Calculated properties

compound, symmetry, system, theory, work function Φ [eV]
Ta₅Ga₃, #140, "(100) face, film thickness 10.2 Å", r2SCAN meta-GGA, 4.46
Co₂AgAl₄, #166, "(112̄0) face, film thickness 7.0 Å", DFT (PBEsol), 4.25